First-principles data

GGA-PBEsol predicts that the SnGe (10-10) surface in P63mc (film thickness: 7.5 Å, termination: H) has an electron affinity (EA) of 3.83 eV. PBEsol+D3(BJ) gives the NaK2I3 (100) surface in Immm (d_slab = 7.2 Å) an electron affinity (EA) of 2.23 eV. HLE16 gives the (010) surface of SrZnO2 (strontium zinc oxide) in Pnma (d_slab = 6.6 Å) an electron affinity (EA) of 2.83 eV. DFT-LDA gives a nanosheet of ZrS2Br2 in C2/m (number of layers: 1) an electron affinity (EA) of 4.71 eV.